Calculated properties

At the DFT-r2SCAN level, a Ga atom (with a share of the trapped electrons; neighbours O at 1.86, 1.93 and 2.11 Å; H at 2.04 Å; nearest metal Ga at 2.44 Å; 1.5 Å from the defect) at an O vacancy holding one H (charge -1; as H on metal; the missing O was bonded to 3 Ga; nearest metals Ga at 1.5 Å, Ga at 1.7 Å, Ga at 2.2 Å, Ga at 2.9 Å and Ga at 3.4 Å) in Ga₂O₃ (amorphous) (remark: a learned potential made the glass; metals trap two of the electrons, and in HSE06 such forms are almost never as stable as charge +1; includes a lasting rearrangement of the glass) shows a gain of s electrons in the atom's sphere (relative to the same atom without the defect) of 0.17.

According to ωB97M-V//ωB97X-D3(BJ), gaseous W(C2Me2)(CO)4⁻ (anion of: (2-butyne)tetracarbonyltungsten) has a ground-state spin multiplicity of 2.

According to DFT-HSE06, the Wᵢ defect in orthorhombic Si₂ON₂ (Cmc2₁) (remark: a lower state may be missing; spin-orbit coupling matters here, and is left out; less sure for a partly filled d or f shell; a charge may not be stable; the host's gap may be too narrow; this method missed its lab check) has a transition level above valence band (+2/+1) of 3.14 eV, a transition level below conduction band (+2/+1) of 3.45 eV, a transition level above valence band (+1/0) of 3.17 eV, a transition level below conduction band (+1/0) of 3.43 eV, a transition level above valence band (-1/-2) of 5.38 eV and a transition level below conduction band (-1/-2) of 1.22 eV.

According to r²SCAN+rVV10//rev-vdW-DF2, the reaction CH3N(CH3)CHCHN(CH3)CH3* + O* → CH3N(CH3)CHCN(CH3)CH3* + OH* on Co(0001) (remark: the same calculation in rev-vdW-DF2 missed its lab check) has an activation barrier from the separately adsorbed reactants of 0.78 eV.

At the RPBE//rev-vdW-DF2 level, the reaction Rh(CO)* → Rh* + CO* on Rh(111) precovered with 9.9 AlCl per nm² (1.01 nm² of surface per periodic cell) (remark: this method puts whole depositions too far uphill; the surface itself rearranges; the layer rearranges into a higher form than its reference, and a lower one may exist; an adsorbed state may be short-lived) shows a reaction energy (each species adsorbed separately) of 1.54 eV.

At the r²SCAN+rVV10 level, a free-standing (011) film of 12 cation layers cut from polar orthorhombic (Pca21) Hf0.5Zr0.5O2 (polar axis c, Hf and Zr in alternate planes, with 3 H2O taken up on each face and 1 × (H⁺ taken off on the positive face and H⁺ added on the negative face) per 37 Å² cell) (remark: not checked against measurements) shows a change from the bulk in the spacing between cation layers 1 and 2 (counted from the polarization's positive face) of -7.2 %, a change from the bulk in the spacing between cation layers 2 and 3 (counted from the polarization's positive face) of 3.1 %, a change from the bulk in the spacing between cation layers 3 and 4 (counted from the polarization's positive face) of -1.0 %, a change from the bulk in the spacing between cation layers 4 and 5 (counted from the polarization's positive face) of 0.4 %, a change from the bulk in the spacing between cation layers 5 and 6 (counted from the polarization's positive face) of -0.3 % and a change from the bulk in the spacing between cation layers 6 and 7 (counted from the polarization's positive face) of 0.1 %.

At the ωB97M-V//ωB97X-D3(BJ) level, electron-impact ion-pair formation from gas-phase AgCl(NH₃) giving Ag(NH₃)⁺ and Cl⁻ (remark: not checked against measurements) shows a thermochemical threshold energy at 0 K of 6.36 eV.

At the B2GP-PLYP-D3(BJ)//ωB97X-D3(BJ) level, electron-impact ion-pair formation from gas-phase RuI(CO) giving Ru(CO)⁺ and I⁻ (remark: not checked against measurements; a ground state's spin is unsure) shows a thermochemical threshold energy at 0 K of 7.16 eV.